First-principles data

[r2SCAN] ZrFeIr4 [I4/mmm]: net magnetization = 0.00 μB/atom
[r2SCAN+rVV10] NaTlO2 [R-3m]: net magnetization = 0.00 μB/atom
[r2SCAN] Ta2FeB7 [R-3m]: net magnetization = 0.00 μB/atom
[r2SCAN] KSb(AsO4)2 [P-3]: net magnetization = 0.00 μB/atom
[r2SCAN] Ta2Rh6B [Fm-3m]: net magnetization = 0.00 μB/atom
[r2SCAN] Sc6ZnGa [Fm-3m]: net magnetization = 0.36 μB/atom
[r2SCAN] BaCaNH [P4/nmm]: net magnetization = 0.00 μB/atom
[r2SCAN] ScCrFeSi2 [Cmme]: net magnetization = 0.00 μB/atom
[r2SCAN+U] BaNiSi2O6 [I4/mmm]: net magnetization = 0.00 μB/atom
[r2SCAN+U] Ba3AgGaGeO8 [Cm]: net magnetization = 0.00 μB/atom
[r2SCAN] TiNi2Si2 [I4/mmm]: net magnetization = 0.07 μB/atom
[PBE] SrCuSi [P63/mmc]: net magnetization = 0.00 μB/atom
[r2SCAN] Li7CuF9 [P1]: net magnetization = 0.00 μB/atom
[PBE] Tb2RuAl3 [R-3m] (remark: 4f moments left out): net magnetization = 0.00 μB/atom
[PBE] K3InF6 [P21/c]: net magnetization = 0.00 μB/atom
[r2SCAN+rVV10] HfZr2Se4S2 [C2/m]: net magnetization = 0.00 μB/atom